KPaO₂S (#99) by DFT-r2SCAN → me* 11.00 mₑ
Tl₂PbTcCl₈ (#2) by r2SCAN+rVV10 → me* 49.00 mₑ